First-principles data

Crystal  Symmetry  Case  Functional  Remark  Highest optical phonon frequency at Γ [cm-1]
Ni2B  #140  +2% (001) biaxial strain, out-of-plane dimension fixed  r²SCAN  without LO-TO splitting  450
PdZrSi  #216  -  PET-OMAD-S (machine-learned potential)  without LO-TO splitting  272